Computed values

Q: What does HSE06 hybrid DFT give for orthorhombic AlB4N5 (Imm2) (under 3 GPa pressure)?
A: The computed energy gap is 4.69 eV.

Task: estimate the optB86b-vdW result for hexagonal intermetallic Nb5In (P-62m).
Answer: enthalpy of formation 0.22 eV per atom

Task: estimate the GGA-PBEsol result for cubic Ca6SnPbNF (F-43m).
Answer: V/N 23.0 Å3/atom

Task: estimate the MACE-MPA-0 (machine-learned potential) result for cubic intermetallic CaIn3 (Pm-3m).
Answer: enthalpy of formation -0.34 eV per atom

Task: estimate the B3LYP result for rhombohedral Al7P3As2Sb2 (R3m) (constrained to the Ga7P3As2Sb2 lattice).
Answer: computed direct band gap 1.748 eV

Q: What does DFT-LDA give for trigonal rubidium magnesium bismuth bromide (RbMgBiBr6) (P312) (remark: doubtful: it relaxed to a cell whose proportions differ from the given one's by over 8%)?
A: The θ_D^el is 115.4 K.

Task: estimate the GGA-PBEsol result for triclinic KGaSiSeS3 (P1).
Answer: θ_D^el 200.2 K

Q: What does r2SCAN meta-GGA give for triclinic intermetallic Mo4Cr (P-1)?
A: The DOS within ~0.4 eV of E_F is 0.665 states/eV per atom.